Computed values

formula & system & theory & remark & result \\
\hline
amorphous porous organosilicate (SiCOH) with a 2:3 molar ratio of methyl groups to silicon (Si$_{27}$C$_{18}$O$_{45}$H$_{54}$ structural model) & reaction Si-CH3 + NH3 → Si-NH2 + CH4 of one molecule with one Si-CH3 bond, transition state for one representative 1.84 Å Si–C bond, attacked Si coordinated by 3 O and 1 C, leaving C by 3 H and 1 Si at 111°, 111° and 112° to that bond & r2SCAN+rVV10 & the glass is a bond-switching model & Bader atomic charge Q of the attacked silicon centre 3.18 e; net atomic charge of the leaving C from Bader analysis -0.44 e; net atomic charge of the molecule's N from Bader analysis -1.49 e; Bader charge q(H) of the transferred atom 0.47 e \\
amorphous SiCN:H with a hydrogen content of 39 at.% (simulation cell Si$_{36}$N$_{22}$C$_{28}$H$_{54}$) & reaction Si-C + H2S → Si-SH + H-C of one molecule with one Si-C bond, pre-reactive complex, single site picked for low TS energy, d(Si–C) = 1.92 Å, attacked Si coordination 2 N + 2 C, leaving C coordination 1 H + 3 Si, angles to the bond at C = 93°, 102°, 146° & r2SCAN+rVV10 & the glass is a bond-switching model & Bader atomic charge Q of the attacked silicon centre 2.87 e; net atomic charge of the leaving C from Bader analysis -2.12 e; net atomic charge of the molecule's S from Bader analysis 0.05 e; Bader charge q(H) of the transferred atom -0.03 e \\